First-principles data

Q³ α-cristobalite SiO2(101) surface (4.9 SiOH nm⁻²), band of the O-H stretch of weakly hydrogen-bonded OH bonded to Si (4 modes per cell) at the reacting site before the step O-MoOCl3* + H2O → O-MoOCl2(OH)* + HCl (earlier: MoOCl4 binds at O-H and loses Cl as HCl), 1.6 nm² cell by rev-vdW-DF2 (remark: not checked against measurements) -> infrared band strength per cell for out-of-plane polarisation 110 km/mol
bare ruthenium (0001) substrate, band of the wag of H bonded to Ru and Si (2 modes per cell) at the reacting site before the step SiH2Cl* → SiH2* + Cl* (earlier: SiH2Cl2 dissociates at its bond to Cl), 1.0 nm² cell by r2SCAN+rVV10 (remark: not checked against measurements; two H had left the Si atom beforehand, which the equation doesn't show) -> infrared band strength per cell for out-of-plane polarisation 0.0 km/mol
NH2/NH-terminated β-Si3N4(0001) (6.0 NH2 nm⁻², 6.0 NH nm⁻²), band of the symmetric N-H stretch of weakly hydrogen-bonded NH2 bonded to Si (one mode per cell) at the reacting site before the step N-H* + SiHCl3 → N-SiHCl2* + HCl, 1.5 nm² cell by GGA-PBEsol (remark: not checked against measurements) -> infrared band strength per cell for out-of-plane polarisation 2.7 km/mol
Ir(111)-(2×2)-O (fcc hollow, 1/4 ML), band of the bend of CH bonded to two C and Ir (mixed with the C-C stretch of CH bonded to two C and Ir; the 4th highest in wavenumber of 6 such; one mode per cell) at the reacting site after the step RuCp2 → Ru(C5H5)* + C5H5*, 1.0 nm² cell by r2SCAN+rVV10 (remark: not checked against measurements; the product may have lower forms) -> infrared band strength per cell for out-of-plane polarisation 0.4 km/mol
H/Si(001)-(2×1) (fully covered apart from the reacting sites), band of the Si-H stretch of SiH bonded to three Si (one mode per cell) at the reacting site after the step H2O(g) → OH* + H* (at the two atoms of one dimer (bare Si and bare Ge)), 2.4 nm² cell by GGA-PBEsol (remark: not checked against measurements; the product may have lower forms; rough, from few k-points) -> in-plane infrared intensity Ix + Iy per cell 34 km/mol
amorphous InGaZnO4 with 6.9 OH/nm², band of the antisymmetric deformation of SiH3 bonded to O (the lower in wavenumber of 2 such; one mode per cell) at the reacting site after the step O-H* + SiH3(NiPr2) → O-SiH3* + HNiPr2, 1.2 nm² cell by rev-vdW-DF2 (remark: not checked against measurements; one small patch, and a learned potential made the glass; the product may have lower forms) -> infrared band strength per cell for out-of-plane polarisation 1.8 km/mol
hydroxylated alpha-Al2O3 (0001) carrying 15.3 × 10¹⁴ bridging OH/cm², band of the Mo-F stretch of F bonded to Mo (one mode per cell) at the reacting site after the step O-H* + (O)2MoF4* → (O)3MoF3* + HF (earlier: MoF6 binds at O-H and loses F as HF, then the grafted group loses F as HF to another O-H), 1.4 nm² cell by GGA-PBEsol (remark: not checked against measurements; the product may have lower forms; less sure, as it couples to atoms that were held; rough, from few k-points) -> in-plane infrared intensity Ix + Iy per cell 210 km/mol
bare Mo(110), band of the rock of CH3 bonded to N (the highest in wavenumber of 4 such; one mode per cell) at the reacting site after the step SiMe3(NMe2) → SiMe3* + NMe2*, 1.1 nm² cell by r2SCAN+rVV10 (remark: not checked against measurements; the product may have lower forms) -> infrared band strength per cell for out-of-plane polarisation 3.8 km/mol